Calculations on a neutral In vacancy (site 1 of 2) in In2S3 [Fddd] (40-atom cell) with B3PW91 yield a cell spin magnetic moment of 3 μ_B and a largest local magnetic moment (spin contribution) of 0.455 μ_B.
With DFT (r2SCAN), we obtain for copper incorporated on the aluminum sublattice (Cu_Al) in sapphire (alumina) (1 of 16 replaced) a cell spin magnetic moment of 2 μ_B and a largest local magnetic moment (spin contribution) of 0.971 μ_B.
Calculations on a neutral oxygen monovacancy (V_O) (next to 2 Ti and 1 Zr) in ordered Zr0.5Ti0.5O2 [No. 109] (periodic cell with 36 atoms) with r2SCAN-L yield a cell spin magnetic moment of 2 μ_B and a largest local magnetic moment (spin contribution) of 0.425 μ_B.
With SCAN+rVV10, we obtain for a neutral yttrium monovacancy (V_Y) (site 3 of 3) in Y2Se3 (yttrium(III) selenide) [No. 12] (periodic cell with 30 atoms) a cell spin magnetic moment of 1 μ_B and a largest local magnetic moment (spin contribution) of 0.381 μ_B.
With r2SCAN+rVV10, we obtain for a neutral hydrogen monovacancy (V_H) in HCrO2 [No. 9] (periodic cell with 32 atoms) a cell spin magnetic moment of 0.915 μ_B and a largest local magnetic moment (spin contribution) of 2.526 μ_B.
Calculations on neutral gallium on the phosphorus site (Ga_P) (site 2 of 5) in Ga5AlP5Sb [No. 25] (periodic cell with 24 atoms) with DFT (r2SCAN) (remark: doubtful) yield a cell spin magnetic moment of 0.403 μ_B and a largest local magnetic moment (spin contribution) of 0.079 μ_B.
Calculations on arsenic incorporated on the sulfur sublattice (As_S) (next to 4 Bi) in SrBi2S4 [No. 63] (4.17% As-doped) with DFT (r2SCAN) yield a cell spin magnetic moment of 1 μ_B and a largest local magnetic moment (spin contribution) of 0.581 μ_B.
With DFT (PBEsol), we obtain for cobalt incorporated on the ruthenium sublattice (Co_Ru) in RuGa2 [No. 70] (1 of 16 replaced) (remark: doubtful: the moment doesn't fit the electron count, so bands are partly filled on this k-mesh) a cell spin magnetic moment of 0.819 μ_B and a largest local magnetic moment (spin contribution) of 0.389 μ_B.